Simulation summary

Formula & Space group & Case & Theory & Result \\
\hline
BaMn2OS2 & P4/mmm & - & r2SCAN+rVV10 & formation energy -1.80 eV/atom \\
orthorhombic ordered Cs$_{0.25}$Li$_{0.75}$Cl & Cmcm & - & DFT-r2SCAN & formation energy -2.11 eV/atom \\
orthorhombic SrCo$_{5}$Si$_{3}$ & Cmcm & no spin & DFT-r2SCAN & density 6.27 g/cm³; cohesive energy 4.59 eV/atom; states at Fermi level 0.93 per eV per atom \\
hexagonal Zr$_{5}$Sn$_{3}$N & P6$_{3}$/mcm & - & DFT-PBE & density 7.61 g/cm³; energy above competing phases -17 meV/atom; cohesive energy 5.94 eV/atom; states at Fermi level 0.55 per eV per atom \\
rhombohedral Mn$_{3}$Rh$_{5}$Sb$_{2}$ & R$\bar{3}$m & - & DFT-r2SCAN & formation energy -0.51 eV/atom \\
monoclinic Ac$_{2}$MnPdO$_{6}$ & P2$_{1}$/c & - & r2SCAN+U & formation energy -2.62 eV/atom \\
Ge3As4O12 & P-43m & - & DFT-PBE & magnetic moment 0.00 μB/atom \\
tetragonal NpPdAuGe$_{2}$ & I$\bar{4}$m2 & - & DFT-PBE & largest atomic moment 3.81 μB; magnetisation 0.00 T; size of the spin polarisation at Fermi level 0.0 %; lead of parallel spins over the best other order -14 meV per magnetic atom \\
ZrSiC2 & P3m1 & - & DFT-r2SCAN & shear modulus 128 GPa; Young's modulus 317 GPa \\
orthorhombic MgFeSiO$_{4}$ & Imma & - & r2SCAN+U & magnetic moment 0.00 μB/atom \\
trigonal PbTa$_{2}$O$_{6}$ & P$\bar{3}$1m & - & DFT-HSE06 & computed least direct gap 4.50 eV; computed band gap with spin-orbit coupling 3.66 eV; density 8.38 g/cm³; energy above competing phases 14 meV/atom \\
cubic Y$_{3}$Au$_{3}$Sb$_{4}$ & I$\bar{4}$3d & - & r2SCAN+rVV10 & formation energy -0.94 eV/atom \\
monoclinic K$_{2}$PdTeO$_{5}$ & P2$_{1}$/m & - & DFT-r2SCAN & density 4.95 g/cm³; cohesive energy 3.83 eV/atom \\
tetragonal CrB$_{2}$O$_{6}$ & I4$_{1}$ & - & DFT-HSE06 & computed band gap 4.14 eV \\
rhombohedral KCaCl$_{3}$ & R3c & - & DFT-HSE06 & computed band gap 6.78 eV \\
AgMgScS3 & Imm2 & - & r2SCAN+rVV10 & formation energy -1.49 eV/atom \\